First-principles data

We ran r2SCAN on Fe4H (I-42m) and found that its mass density is 7.63 g/cm3, its energy relative to the most stable decomposition products is 24 meV/atom, its E_coh per atom is 4.18 eV atom⁻¹ and its density of states at the Fermi energy is 0.41 per eV per atom.
We ran r2SCAN+U on AgMn2F6 (R3) and found that its calculated bandgap is 0.62 eV.
We ran r2SCAN on AuTl3 (Pm-3m) and found that its heat of formation is 0.06 eV atom⁻¹.
When Na2Zn(PO4)(OH) (P21/c) is calculated with r2SCAN+rVV10, the mass density is 3.21 g/cm3, the energy relative to the most stable decomposition products is -5 meV/atom and the E_coh per atom is 4.52 eV atom⁻¹.
When La3TiP5 (P63/mcm) is calculated with r2SCAN, the mass density is 5.31 g/cm3, the energy relative to the most stable decomposition products is 89 meV/atom, the E_coh per atom is 5.15 eV atom⁻¹ and the density of states at the Fermi energy is 0.24 per eV per atom.
When BiThO3F (P4/nmm) is calculated with r2SCAN, the calculated bandgap is 3.37 eV.
When Ba2Pt9Ag2Zn6 (R-3m) is calculated with HSE06, the calculated bandgap is 0.00 eV.
We ran r2SCAN on Y2MgNi3Sb3 (Imm2) (spin-restricted) and found that its volume per atom is 20.4 Å^3/atom.
We ran r2SCAN+rVV10 on KAl(CO3)2 (R-3m) and found that its net spin moment is 0.00 μB per atom.
We ran r2SCAN+U on Co3AsO8 (C2/m) and found that its volume per atom is 10.3 Å^3/atom.
When AcI3 (P63/m) is calculated with r2SCAN+rVV10, the mass density is 6.03 g/cm3, the energy relative to the most stable decomposition products is -307 meV/atom and the E_coh per atom is 3.89 eV atom⁻¹.
When ZrAuAl (P63/mmc) is calculated with r2SCAN, the volume per atom is 18.4 Å^3/atom.
When LuPd2Zn (Fm-3m) is calculated with PBE, the volume per atom is 17.5 Å^3/atom.
When KLi6AsSe2 (P4/nmm) is calculated with r2SCAN, the volume per atom is 18.4 Å^3/atom.
We ran PBE on Ti3Ge (Pm-3n) and found that its mass density is 5.57 g/cm3, its energy relative to the most stable decomposition products is 52 meV/atom, its E_coh per atom is 5.31 eV atom⁻¹ and its density of states at the Fermi energy is 1.65 per eV per atom.
When Cu3SbSe4 (I-42m) is calculated with HSE06, the calculated bandgap is 0.28 eV. As measured, it has a band gap of 0.31 eV (298 K).
We ran r2SCAN on Sr2TiVO6 (P4/mmm) and found that its volume per atom is 11.6 Å^3/atom.
We ran r2SCAN+U on NaHf2VF11 (C2/m) and found that its current spin polarization P (maximized over direction) is 0.0 %, its largest altermagnetic band splitting is 0.00 eV and its mean altermagnetic band splitting is 0.000 eV.
When LiBaAuC4 (C2) is calculated with r2SCAN, the ion-clamped dielectric constant (r²SCAN) is 4.17.
When Mn3Fe8AlS16 (Pm) is calculated with r2SCAN, the heat of formation is -0.71 eV atom⁻¹.
When BaGaGeH (P3m1) is calculated with HSE06, the calculated bandgap is 0.86 eV.
When Cs2Au2Hg (Ibam) is calculated with PBE, the mass density is 6.45 g/cm3 and the E_coh per atom is 1.82 eV atom⁻¹.
When CsPbBr3 (P63/mmc) is calculated with HSEsol, the heat of formation is -1.37 eV atom⁻¹.
When Ta4PtB4 (Immm) is calculated with PBE, the volume per atom is 11.9 Å^3/atom.